Simulation summary

formula, space group, case, method, computed widest gap near the Fermi level [eV], computed gap between filled and empty levels [eV], measured
ZrI2Cl, Amm2, "neutral I vacancy (site 3 of 3), 32-atom cell", HSE06+D3(BJ), 0.366, 0.000, -
aluminium antimonide, F4̄3m, -, GW (G0W0 from r²SCAN), 1.651, 1.651, band gap = 1.58 eV (indirect)
Pb₃SSe₂, P2₁/m, "V_Se× center (site 2 of 2), 24 atoms per supercell", HSE06, 0.411, 0.411, -
CdGeTeO6, P312, -, WC, 2.054, 2.054, -